First-principles data

## dicobalt boride (Co2B) (I4/mcm)
PBEsol results
lowest optical phonon frequency at Γ (imaginary shown as negative): 162.9 cm-1

## niobium(II) oxide (NbO) (P4/nmm), on the lattice of VO
r²SCAN results
density of states within about 0.2 eV of the Fermi energy: 0.335 states/eV per atom
average electron speed at the Fermi level: 7.327 10⁵ m/s

## PdPtHf4 (P4/mmm)
PET-MAD-S 1.6 (machine-learned potential) results
B0: 128 GPa

## Nb2ZrSe4Te2 (P3m1)
rVV10 results
B0: 37 GPa

## Ga3CuSr (I4mm)
r²SCAN results
density: 6.102 g/cc
nearest-neighbor distance averaged over all atoms: 2.636 Å
lattice constant a: 4.288 Å
lattice constant c: 10.66 Å
avg. 1NN shell distance (Ga site): 2.598 Å

## Zn2Cu3Sb (P-3m1)
HSE06 results
remark: without LO-TO splitting
highest phonon wavenumber at q = 0 (without LO–TO splitting): 170 cm-1

## AlMo2TiC2 MAX phase
PBEsol results
B0: 234 GPa

## NiMg3O4 (Pm-3m), +3% uniaxial strain along [110], other dimensions held
HSE06 results
theoretical band gap Eg: 5.0 eV

## TiMnTe4 (P-3m1)
r²SCAN+rVV10 results
magnetic moment: 0.5 μB per atom

## Nb6Cu3Ag (Amm2), -1.5% biaxial strain in the (010) plane
PET-OMat-S (machine-learned potential) results
atomic volume: 16 A^3/atom

## ordered Sr0.5Ca0.5N2 (C2), +2% uniaxial strain along [010]
WC results
atomic volume: 14 A^3/atom

## B2Al4P5As (P3m1)
SevenNet-0 (machine-learned potential) results
atomic volume: 18 A^3/atom